DFT results

- SiF4 on pristine cubic (bixbyite) In2O3(111), adsorbed without dissociation, 0.56/nm²: HSE06-D3//r2SCAN+rVV10 (remark: not checked against measurements; at best metastable, as a reacted form is lower in r2SCAN+rVV10) adsorption energy (negative if bound) -1.54 eV
- adsorbed SiHCl3 on dmap-precovered (1.9 nm⁻²) Ni/Si-terminated NiSi(111), 1.54 nm² cell, dmap: 1-dimethylamino-2-propoxide: rev-vdW-DF2 (remark: this method missed its lab check on clean surfaces; the layer has a lower arrangement that the search missed) adsorption energy (negative if bound) -0.39 eV
- zinc blende AlN with Sr on 8.33% of the cation sites and Ti on 8.33% of the cation sites, stress-free, one quasi-random Al40Sr4Ti4N48 cell: r2SCAN+rVV10 effective coordination number of N 3.7, mean bond length of N 1.907 Å
- standard-density a-SiO2 network prepared by the bond-switch technique, one HCl molecule, at rest in the lowest-energy site of one cell, centered 3.26 Å from the nearest atom of the pristine glass, shortest contact H–O 2.01 Å: r2SCAN+rVV10 (remark: the glass is a bond-switching model) harmonic wavenumber of the guest with the glass held still (highest mode) 2780 cm-1, harmonic wavenumber of the guest with the glass held still (2nd highest mode) 420 cm-1, harmonic wavenumber of the guest with the glass held still (3rd highest mode) 320 cm-1, harmonic wavenumber of the guest with the glass held still (4th highest mode) 90 cm-1, harmonic wavenumber of the guest with the glass held still (5th highest mode) 50 cm-1, harmonic wavenumber of the guest with the glass held still (6th highest mode) 40 cm-1
- baddeleyite-type HfO2, Y_Hf–Ta_Hf center, charge -1, spin 1/2, about C1 symmetry, nucleus: Hf with 7 O at 2.01 to 2.28 Å, 3.4 Å from the atom with the most spin: HSE06 (remark: hardly checked against measurements for such a metal; the isotropic part lacks core polarization) isotropic ¹⁷⁷Hf hyperfine coupling a 4.67 MHz, axial ¹⁷⁷Hf hyperfine coupling b (A∥ = a + 2b) 0.58 MHz
- monoclinic ZrO2, Sc_Zr–C_O center, charge +1, spin 1, on the O site with 3 Zr at a mean 2.09 Å, about C1 symmetry, nucleus: C with 1 O at 1.31 Å, 1 Sc at 2.37 Å and 3 Zr at 2.37 to 2.83 Å, part of the defect and with the most spin: DD-PBE0 on HSE06 geometries isotropic ¹³C hyperfine coupling a 52.4 MHz, axial ¹³C hyperfine coupling b (A∥ = a + 2b) -30.3 MHz, net spin on the atom (in its Voronoi cell) 1.182 electrons
- Ge (Fd-3m) with Pb on 0.781% of the Ge sites (3.4×10²⁰ cm⁻³), periodic array of neutral dopants, at the undoped r2SCAN lattice: r2SCAN mean linear lattice strain if the cell were freed 0.174 %, linear lattice strain per dopant density 5.08 Å³
- reactant adduct in the vapor-phase protolysis step Ta(CH3)3Cl2 + HI → Ta(CH3)3ClI + HCl, S = 0: ωB97X-D3(BJ) H-Cl distance (bond that the reaction forms) 2.73 Å, H-Cl Mayer bond order (bond that the reaction forms) 0.00
- β-Si3N4(0001) terminated by 6.0 NH2 and 6.0 NH per nm², dosed with 2.7 HCl per nm², one impact of a neutral 25 eV Ar atom, incident along the normal, on a line that passes 1.67 Å from Cl 1.9 Å above the top and 1.51 Å from H 0.5 Å above the top, slab at 0 K, depths below the host's highest atom, negative above it: r2SCAN molecular dynamics (remark: one trajectory, not a mean) distance from the projectile to its nearest atom (at 201.1 fs) 3.11 Å
- gas-phase abstraction pathway from Ga(C2H5)3 + NH2 to Ga(CH3CH)(C2H5)2 + NH3: transition-state theory with Eckart tunneling on PBE0-D3(BJ)//ωB97X-D3(BJ) (remark: overstated, as the saddle lies below the reactants) log10 of the rate constant in cm³ molecule⁻¹ s⁻¹ (100 °C, high-pressure limit) -10.4, log10 of the rate constant in cm³ molecule⁻¹ s⁻¹ (200 °C, high-pressure limit) -10.9, log10 of the rate constant in cm³ molecule⁻¹ s⁻¹ (300 °C, high-pressure limit) -11.3, log10 of the rate constant in cm³ molecule⁻¹ s⁻¹ (400 °C, high-pressure limit) -11.4
- O vacancy near the interface of HfO2/SiO2 on Si(001) (model 2), 0.5 Å into the Si from interface 1, the upper (001) face of Si against SiO2, total charge 0, reaction: Si-Si + H2O → Si-OH + H-Si: HSE06 (remark: one path at one site in one model; not checked against measurements) energy of the initial state relative to the neutral site alone and H2O in the gas -0.26 eV, energy of the transition state relative to the neutral site alone and H2O in the gas 1.19 eV, energy of the final state relative to the neutral site alone and H2O in the gas -0.44 eV
- bare Ti(0001), ordered monolayer of the carboxylic acid C7H6O2 (R-COOH → RCOO* + ½ H2, R = phenyl), 3.37 molecules per nm², 1 per cell: rev-vdW-DF2 (remark: r2SCAN+rVV10's magnetism here may be an artefact; a carboxylate has bent over, and binds through its carbon too; without spin, though the layer may be magnetic) mean number of bonds to the surface 9 per molecule, mean bond length from the molecule's O to the surface's Ti 2.13 Å, mean bond length from the molecule's C to the surface's Ti 2.38 Å
- substrate-free (10-11) slab of 6 cation planes cut from hexagonal La2O3 (space group P-3m1), planes indexed in a 3.9 × 3.9 × 6.1 Å lattice, (2×1) surface mesh, loading of 3 H2O/55 Å² on each face: r2SCAN on r2SCAN+rVV10 geometries (remark: the same calculation in r2SCAN+rVV10 missed its lab check) surface energy (mean of both faces, relative to the crystal and free H2O at 0 K) -0.4 J/m², energy change from the bare film (per H2O taken up, negative if favorable) -1.942 eV
- the reaction Pt(CH3)2(CO)2* → Pt(CH3)(CO)2* + CH3* on Si-terminated PtSi(011) (axes b < a < c) precovered with 15.8 Si per nm², 1.58 nm² cell: r2SCAN+rVV10//rev-vdW-DF2 (remark: the same calculation in rev-vdW-DF2 missed its lab check on clean surfaces' barriers; the barrier may be too high, as the path starts above the reactants' lowest state; the surface itself rearranges; the search may have missed a lower arrangement of the layer) energy of the transition state relative to the gas-phase reactant -0.50 eV, energy of the transition state less that on the clean surface, both relative to the gas 0.88 eV
- clean C54-TiSi2(001), O atom (bonded to Si and Ti of the surface) of reacted Co(CO)3(NO) (split into C3CoO3 (on Si and Ti), N (on Si and Ti) and O (on Si and Ti)), areal coverage of 0.64 per square nanometer: r2SCAN ΔSCF on r2SCAN+rVV10 geometries (remark: not checked against measurements; the thin slab distorts; the surface is metastable, as it has a lower form; other products may be lower) core-level O 1s binding-energy shift (relative to O bonded to N in gaseous Co(CO)3(NO), after adding the adsorbate-free surface's work function) -6.43 eV, initial-state part of the O 1s shift (relative to O bonded to N in gaseous Co(CO)3(NO), after adding the adsorbate-free surface's work function) -4.05 eV, final-state (screening) part of the O 1s shift (relative to O bonded to N in gaseous Co(CO)3(NO), after adding the adsorbate-free surface's work function) -2.38 eV
- reactant complex of the gas-phase ligand exchange NbBr5 + Al(N(CH3)2)3 → Nb(N(CH3)2)Br4 + Al(N(CH3)2)2Br, S = 0: ωB97M-V//ωB97X-D3(BJ) (remark: not checked against measurements) enthalpy at 298 K relative to the separated reactants -37.6 kJ/mol
- C_i near the interface of nitrided SiO2 with polar-face 4H-SiC, 5.6 Å into the amorphous SiO2 from interface 1, the Si face, (0001), of 4H-SiC against nitrided SiO2, bonded to 1 O + 1 Si at charge +2, bonded to 1 O + 2 Si at charge -1: HISS (remark: one site in one model; shallow levels aren't counted; includes a wider rearrangement of the stack) stable charge with the Fermi level at the VBM of 4H-SiC 1 e, stable charge with the Fermi level at the CBM of 4H-SiC -1 e
- diffusion of the interstitial H along the coincidence interface of tetragonal WSi2(110) with Ta-terminated WC-type TaN(0001), matched at 4:9 surface cells, rotated by 0.2°, TaN strained by 3.1% and 2.3%: r2SCAN (remark: this method missed its lab check; an idealized interface) segregation energy from the same defect in bulk WSi2 (negative if bound) -1.43 eV
- F⁻ attack on a SiH2(OH)-SnH3 cluster representing SiGeSn with Si–Sn bond rupture in aqueous medium, microsolvated by 3 extra waters, 1 mol/L etchant, associative route: LC-ωPBE-D3(BJ)/SMD//B3LYP-D4 (remark: this method missed its lab check; no saddle was found, so a constrained structure stands in for it; in ωB97M-V/SMD it lies below a neighboring minimum, so is no barrier from that side) Gibbs energy of the second transition state relative to the separated reactants (Si-Sn breaks, 25 °C) 35.2 kJ/mol
- AlN (P63mc), Co on Al's site at the threading mixed (a+c) dislocation, Burgers vector 1/3⟨11-23⟩, line along [0001], glide plane (1-100), lowest core structure found, one defect per 10.0 Å of line: dielectric-dependent r2SCAN hybrid on r2SCAN geometries (remark: the same calculation in r2SCAN missed its lab check in Si; may not be converged with the cell's size) binding energy to the dislocation (positive if they attract, charge -1) 1.13 eV
- hexagonal SiC (P63mc, hexagonal), As dopant on the Si sublattice at the C core of the 90° Shockley partial on the basal plane, 4H polytype, Burgers vector 1/3⟨1-100⟩, line along ⟨11-20⟩, glide plane (0001), core structure: glide set, with the single-period reconstruction, one defect per 12.3 Å of line: dielectric-dependent r2SCAN hybrid on r2SCAN geometries (remark: the same calculation in r2SCAN missed its lab check in Si; the clean core has a lower form, which was corrected for) binding energy to the dislocation (positive if they attract, charge +1) 0.25 eV
- OH/H2O-terminated GaN(0001) (3:1, one adsorbate on each top Ga atom), C atom (in C5HF6O2, which has no bond to the surface; bonded to O and 2 C; one of 2 alike) of reacted hexafluoroacetylacetone (enol) (split into C5HF6O2 (with no bond to the surface) and H (on O)), areal coverage of 0.95 per square nanometer: r2SCAN ΔSCF on r2SCAN+rVV10 geometries (remark: not checked against measurements; the slab has an unscreened polarization field; the surface is metastable, as it has a lower form; other products may be lower; less sure, as electrons probably drifted into a level that the hole pulls down) core-level C 1s binding-energy shift (relative to C bonded to O and 2 C in gaseous Hhfac, a mean over 2 such atoms) -2.21 eV, final-state (screening) part of the C 1s shift (relative to C bonded to O and 2 C in gaseous Hhfac, a mean over 2 such atoms) -1.16 eV
- a bilayer of H-MoSTe (S-Mo-Te from the bottom) midway between AbA BcB and AbA CaC stacking, sites lettered from the bottom, anions in capitals: rev-vdW-DF2 (remark: not checked against measurements; rough, as the gap is nearly or fully closed; sensitive to the choice of valence shells) energy relative to AbA BcB stacking 28.10 meV per unit cell, interlayer spacing between the facing atomic planes 3.323 Å
- amorphous InGaZnO_x (In/Ga/Zn molar ratio 2/1/3), 12 Ga atoms, non-defective cell, melt-quench realization 3: r2SCAN (remark: not checked against measurements; a learned potential made the glass) mean initial-state Ga 1s binding-energy shift (of the 9 bonded to 4 O, relative to the mean of all) 0.03 eV, mean initial-state Ga 1s binding-energy shift (of the 3 bonded to 5 O, relative to the mean of all) -0.08 eV
- CoSi2 (Fm-3m), randomly placed Sn atoms on Si sites, 5.8 per 100 lattice sites, or 9% of the Si sites, atoms at rest, averaged over directions: LDA + Kubo-Greenwood on PBEsol geometries (remark: the extrapolation to zero broadening is over 20% unsure) residual resistivity 8.3 μΩ cm, residual resistivity per defect concentration 1.4 μΩ cm per % of sites
- Ge(100)-(2×1), with one I on each dimer atom, etch step (*Ge)2(*GeI)GeI + HF(g) → (*Ge)2GeIF + *GeHI (HF breaking the Ge-Ge dimer bond), 1.28 nm² cell: r2SCAN+rVV10 (remark: this method missed its lab check on barriers; a lower path may exist) activation barrier (from the adsorbed state) 2.19 eV, transition-state energy (relative to the separated reactants) 1.95 eV, reverse barrier 1.20 eV
- cubic HfC (Fm-3m, cubic), V_Hf–F complex, F coordinated by 5 Hf and 1 C, host C displaced from the lattice sites: r2SCAN+rVV10 on rescaled r2SCAN geometries (remark: not checked against measurements; the lone vacancy reconstructs, with host C displaced off the lattice sites) binding energy of interstitial F to the vacancy (positive if they attract, without zero-point energy) 5.75 eV, binding energy of interstitial F to the vacancy (positive if they attract, with zero-point energy from r2SCAN) 5.76 eV
- the reaction H2* → 2 H* on Al/Sc-terminated Al3Sc(111) precovered with 4.3 N(CH3)2 per nm², 1.16 nm² cell: harmonic transition-state theory on RPBE//rev-vdW-DF2 log10 of the forward rate constant in s⁻¹ (200 °C) 7.3, log10 of the forward rate constant in s⁻¹ (300 °C) 8.2, log10 of the forward rate constant in s⁻¹ (400 °C) 8.8, log10 of the backward rate constant in s⁻¹ (300 °C, per site at unit coverages) 6.2, log10 of the reaction probability per collision from the gas (300 °C, if the layer doesn't block it) -6.0
- In-Zn-O in the amorphous phase (In:Zn at. ratio 2:1), O atom (neighbours In at 2.09 Å (which has 5 O), In at 2.10 Å (5 O), Zn at 2.11 Å (5 O), In at 2.20 Å (5 O)), quenched structure 3, no defects, broadening of 1 eV, energy axis shifted so the ZnO peak matches experiment: r2SCAN with half a core hole (remark: not checked against measurements; a learned potential made the glass) peak cross-section of the O K-edge absorption (1st of 2 peaks) 0.91 Mb, peak cross-section of the O K-edge absorption (2nd of 2 peaks) 1.36 Mb
- amorphous In-Ga oxide (In:Ga = 1:5), Ga atom (bonded to 4 O; 3.48 Å from the defect) at an O vacancy holding one H (charge +1; as H on metal; the missing O was bonded to 1 In and 2 Ga; nearest metals Ga at 1.6 Å, Ga at 2.0 Å, In at 2.5 Å, Ga at 3.3 Å and Ga at 3.6 Å): r2SCAN (remark: such values missed their lab check; a learned potential made the glass) quadrupole coupling C_Q of ⁷¹Ga -14.6 MHz, field-gradient asymmetry η 0.75
- amorphous InGaZnO_x (In/Ga/Zn molar ratio 2/3/1), Ga atom (bonded to 5 O; 3.98 Å from the defect) at an O vacancy with one H 2.9 Å away (charge -1; as H on metal; the missing O was bonded to 1 In and 2 Ga; the metals nearest to the vacant site are Ga at 1.4 Å, Ga at 1.6 Å, In at 2.2 Å, Ga at 2.8 Å and Ga at 3.5 Å): r2SCAN (remark: not checked against measurements; a learned potential made the glass; metals trap two of the electrons, and in HSE06 such forms are almost never as stable as charge +1; without the cell's charged background, about 0.2 eV higher per unit of positive charge; with the core hole its sign may differ) initial-state Ga 1s binding-energy shift (relative to its element's mean in the defect-free film) 0.12 eV, initial-state Ga 1s binding-energy shift (relative to the same atom without the defect) -0.19 eV
- Sn in fcc Ir (at the Σ7 (321)[-111] STGB), substituted for Ir, areal solute concentration 3.62 atoms/nm²: LAK + Landauer transport (remark: the same calculation in r2SCAN missed its lab check on pure metals' clean boundaries; may not be converged) specific resistance added to the clean boundary's 0.156 fΩ m², specific resistance 0.973 fΩ m², mean electron reflection probability 65.8 %, Landauer conductance per area 0.6760 ×10¹⁵ S/m²